At the r²SCAN level, Hf1 Mg2 O1 S3 (space group #8) (remark: doubtful) shows a mean electron mass of 1.82 electron masses.